DFT results

| Compound | Symmetry | Case | Theory | Remark | Result | experiment |
|---|---|---|---|---|---|---|
| Zn₃Cd₂S₃Se₂ | Cm, no. 8 | point defect P(S) (next to 4 Zn), 1 of 9 replaced | DFT (PBE) | doubtful | net spin moment of the cell 0.476 μB; largest spin moment on one atom 0.058 μB | - |
| SnSr₂S₄ | Ama2, no. 40 | point defect Cl(S) (5-fold site), Cl doping level: 12.5% | DFT (PBEsol) | - | net spin moment of the cell 0.956 μB; largest spin moment on one atom 0.240 μB | - |
| Zn₂CdS₂Se | I-4m2, no. 119 | (100) face, 9.9 Å thick film | Stillinger-Weber (force field) | - | surface energy 0.99 J/m2 | - |
| GaLiS₂ | - | film, in (11-20) orientation,, film thickness ~8 Å, plane indexed on the ordered lattice, O replacing the outermost S atoms | PBE+D3(BJ) | - | calculated band gap 2.29 eV | - |
| SnSi5C6 | P3m1 | - | DFT (PBEsol) | - | lattice constant a 3.160 Å; lattice constant c 15.58 Å | - |
| PdCo2 | P63/mmc | - | PET-OMat-S (machine-learned potential) | - | volume 12.8 Å³/atom | - |
| Cs2Ga2Br3Cl3 | Fmm2 | (110) surface, 7.5 Å film | DFT (r2SCAN) | doubtful: it includes the strain energy of another functional's geometry | surface energy 0.01 J/m2 | - |
| Pt₃SeS₅ | P3m1, no. 156 | point defect Fe(Pt) (site 2 of 3), Fe doping level: 8.33% | DFT (LDA) | - | density of states within about 0.4 eV of the Fermi level 0.220 states/eV per atom; spin polarisation near the Fermi level -25.06 %; net spin moment of the cell 1.259 μB; largest spin moment on one atom 1.118 μB | - |
| SnGeSi2O8 | P1 | - | rigid-ion Morse (force field) | - | bulk modulus 3 GPa | - |
| Pd | Fm-3m | Ru substituting for Pd, 1 in 27 | optB88-vdW | - | density of states within about 0.4 eV of the Fermi level 1.590 states/eV per atom | - |
| Zn4S3Se | P3m1 | (11-20) surface, 5.7 Å film | hybrid DFT (HSE06) | - | calculated smallest direct gap 3.752 eV | - |
| NiCoO₃ | R-3, no. 148 | point defect Liᵢ⁰, 40-site supercell | DFT (LDA) | - | density of states within about 0.4 eV of the Fermi level 0.596 states/eV per atom; spin polarisation near the Fermi level 25.48 %; net spin moment of the cell 8.58 μB; largest spin moment on one atom 0.760 μB | - |
| Ca₂Sr₂AsPBr₂ | I4/mmm, no. 139 | - | DFT (PBEsol) | - | bulk modulus 42 GPa | - |
| Na2TaNbO6 | R3 | Pb substituting for Na (site 2 of 2), 1 in 6 | DFT (PBE) | doubtful | net spin moment of the cell 0.219 μB; largest spin moment on one atom 0.082 μB | - |
| CoMnCTe | Pmn21 | (100) surface, 8.8 Å film | DFT (PBEsol) | - | calculated band gap 0.00 eV | - |
| ZnCdTe₂ | R3m, no. 160 | (11-20) face, 4.5 Å thick film | PBEsol+D3(BJ) | - | ionization energy 5.49 eV | - |
| hexagonal Y₂O₃ | P-3m1, no. 164 | - | DFT (PBEsol) | - | calculated band gap 4.12 eV | Y2O3 (cubic, Ia-3): band gap 5.6 eV |
| Al₂ScInO₆ | P2₁/c, no. 14 | (010) face, 5.1 Å thick film | PBE0 | - | ionization energy 7.58 eV | - |
| Ti₃O | P-31c, no. 163 | point defect Bᵢ⁰, supercell of 48 atoms, under titanium-rich conditions | revPBE | doubtful: it includes the strain energy of another functional's geometry | defect formation energy -0.43 eV | - |
| Cd₂SSe | R3m, no. 160 | point defect P(Se), 1 of 7 replaced | DFT (PBE) | - | calculated widest gap near the Fermi level 0.562 eV; calculated gap between filled and empty levels 0.000 eV | - |
| Sb2S3 | C2/m | sheet, 3 layers | PBE+D3(BJ) | - | ionization energy 5.76 eV | - |
| NbTaC | P3m1, no. 156 | point defect Oᵢ⁰, 27-atom supercell, referenced to the pure elements | DFT (PBEsol) | - | defect formation energy -2.97 eV | - |
| Ga₄InP₃As₂ | Cm, no. 8 | point defect In(Ga)⁰ (site 2 of 4), 30-atom supercell, referenced to the pure elements | PET-OMAD-S (machine-learned potential) | - | defect formation energy 0.32 eV | - |
| Na₂Te | Pnma, no. 62 | (010) face, 7.2 Å thick film | DFT (PBE) | - | surface energy 0.31 J/m2 | - |